Simulation summary

Compound, Space group, System, Method, Result
Ti2Ag, I4/mmm, "calcium at the titanium position (CaTi), sublattice concentration 1/18", PBEsol, substitution energy E_sub 1.6 eV
Ba2LaTaO6, R-3, "magnesium at the barium position (MgBa), with 25% magnesium", HSE06, lattice constant a 5.999 Å; c-axis lattice parameter 14.58 Å; mean distance between the dopant and its 3 nearest neighbours 2.221 Å; relative variation of the volume per atom -5.914 %